Computed values

CdSnSSe (P63mc)
functional: r²SCAN+rVV10
direction-averaged hole mass mh (harmonic mean): 0.643 m₀
median ħω of optical transitions: 3.870 eV

orthorhombic IrY₃ (Cmcm, No. 63), at a pressure of 6 GPa
functional: PET-MAD-S 1.6 (machine-learned potential)
atomic volume: 24.7 A^3/atom

trigonal Mn₃STe₂ (P3m1, No. 156)
functional: MS1
density of states within about 0.4 eV of the Fermi energy: 0.373 states/eV per atom
DOS spin polarization near EF: -84.46 %
highest spin moment of any atom: 4.511 μB

tetragonal Ga₂ScYN₄ (I4̄m2, No. 119)
functional: LDA
atomic volume: 11.1 A^3/atom

tetragonal Al₂CuNi (P4/mmm, No. 123), (001) biaxial strain, ε = -1%
functional: optB88-vdW
atomic volume: 12.5 A^3/atom

orthorhombic Sb₅GaP₅As (Pmm2, No. 25)
functional: r2SCAN
atomic volume: 26.8 A^3/atom

tetragonal Cr₄Ta₃ (I4/mmm, No. 139)
functional: r2SCAN
atomic volume: 14.2 A^3/atom

Ca2PtAu (Amm2), +2.4% uniaxial strain along [100]
functional: PBEsol
remark: without LO-TO splitting
ω_max(Γ): 210 1/cm

tetragonal Al₆MnLa (P4/mmm, No. 123), (110)-layered antiferromagnetic order
functional: r²SCAN+rVV10
magnetization M: 0.00 Bohr magnetons per atom

monoclinic SnK₂SeTe (P2₁/m, No. 11), uniaxial strain ∥ [010]: +2.25%, transverse dimensions constant
functional: HSE06
mean nearest-neighbour (NN) spacing: 2.957 Å
shortest Se nearest-neighbour distance: 2.581 Å
d_max from Se to its first coordination shell: 2.581 Å

MnPt3Ni4 (P4/mmm), +1% biaxial strain in the (001) plane, other dimensions held
functional: HSE12s
remark: not the ground state
calculated band gap Eg: 0.00 eV

tetragonal Ba₄Si₃O₁₀ (I4/mmm, No. 139)
functional: SevenNet-0 (machine-learned potential)
lowest zone-centre optic mode frequency (negative when imaginary): -354.5 1/cm

rhombohedral V₆C₃N (R3, No. 146)
functional: PET-MAD-S 1.6 (machine-learned potential)
remark: without LO-TO splitting
ω_max(Γ): 698 1/cm

rhombohedral Hg₇Se₅Te₂ (R3m, No. 160)
functional: PBEsol
atomic volume: 30.6 A^3/atom

Nb3Fe2Ni (I4/mmm)
functional: r2SCAN
remark: doubtful
atomic volume: 14.6 A^3/atom

monoclinic RuMnLaP₂ (C2, No. 5)
functional: HSE06
remark: doubtful: it includes the strain energy of another functional's geometry
ΔHf: -0.75 eV per atom